Simulation summary

Hf2VAu in Pmma was studied in DFT-r2SCAN, where its mass per unit volume equals 13.12 g/cm3, its ΔE vs. competing phases equals 143 meV/atom, its cohesive energy E_c equals 5.41 eV/atom and its D(E_F) equals 0.58 per eV per atom. Within DFT-r2SCAN, Mn4Cu2Ga2N in I4/mmm is found to have a ΔH_f of -0.28 eV/atom. Nb2NiAl3 in P63/mmc was studied in DFT-r2SCAN, where its mass per unit volume equals 6.09 g/cm3, its ΔE vs. competing phases equals -85 meV/atom, its cohesive energy E_c equals 5.29 eV/atom and its D(E_F) equals 0.27 per eV per atom. Within DFT-r2SCAN, Ca11B16 in P4/mmm (no spin) is found to have a mass per unit volume of 1.99 g/cm3, a cohesive energy E_c of 4.75 eV/atom and a D(E_F) of 0.418 per eV per atom.